Computed values

1. BaTaS3, (10-10) film, about 12 Å thick, with O for the outermost S: PBE (remark: doubtful) electronic density of states near the Fermi level (within about 0.2 eV) 0.254 states/eV per atom
2. tetragonal Zr<sub>2</sub>Si (I4/mcm), (101) surface, slab thickness = 8.2 Å: LDA electronic density of states near the Fermi level (within about 0.2 eV) 0.872 states/eV per atom
3. monoclinic ZrSnSe<sub>4</sub> (C2/m), atomically thin sheet, 1-layer slab: vdW-DF-cx electronic density of states near the Fermi level (within about 0.2 eV) 0.207 states/eV per atom
4. half-Heusler LuPtBi (F-43m), (110) surface, 11.5 Å film: PBE electronic density of states near the Fermi level (within about 0.2 eV) 0.184 states/eV per atom
5. rhombohedral TiTaC<sub>2</sub> (R-3m): r2SCAN+SOC electronic density of states near the Fermi level (within about 0.2 eV) 0.268 states/eV per atom
6. orthorhombic PtPdGeSi (Pmn2<sub>1</sub>), (100) surface, slab thickness = 5.4 Å: PBE electronic density of states near the Fermi level (within about 0.2 eV) 0.477 states/eV per atom
7. HfZrCN (R3m): PBEsol electronic density of states near the Fermi level (within about 0.2 eV) 0.241 states/eV per atom, average Fermi velocity 8.550 10⁵ m/s
8. tetragonal FeCoO<sub>2</sub> (P4/mmm), (110) surface, slab thickness = 8.5 Å: PBEsol (remark: not the ground state; doubtful) electronic density of states near the Fermi level (within about 0.2 eV) 0.662 states/eV per atom
9. rock salt ScBi (Fm-3m): LDA electronic density of states near the Fermi level (within about 0.2 eV) 0.200 states/eV per atom, average Fermi velocity 6.351 10⁵ m/s
10. TiWRh2 (P4/mmm), (110) surface, 3.9 Å film: PBEsol (remark: doubtful) electronic density of states near the Fermi level (within about 0.2 eV) 0.561 states/eV per atom
11. tetragonal CuO (P4<sub>2</sub>/mmc), (101) surface, slab thickness = 5.0 Å: PBEsol electronic density of states near the Fermi level (within about 0.2 eV) 0.628 states/eV per atom
12. NiPt (R-3m), (11-20) surface, 5.4 Å film: revPBE electronic density of states near the Fermi level (within about 0.2 eV) 1.865 states/eV per atom, degree of spin polarisation around E<sub>F</sub> -77.70 %, highest spin moment of any atom 0.969 μB